DFT results

formula & space group & system & method & remark & result \\
\hline
Ga$_2$GeO$_5$ & Pnnm & vanadium-on-Ge substitution, 1 in 4 & HSE06 & doubtful & calculated largest E$_g$ near the Fermi energy 2.952 eV \\
BaSrPd2Te2 & Pc & - & PBE0 & - & calculated band-gap energy 1.51 eV \\
AlAg$_2$(001) slab & C2/c & 11.5 Å film & r²SCAN & - & electronic density of states near the Fermi level (within about 0.2 eV) 0.282 states/eV per atom \\
AgAu$_3$CaSr & C2 & - & PBEsol & - & electronic density of states near the Fermi level (within about 0.4 eV) 0.344 states/eV per atom \\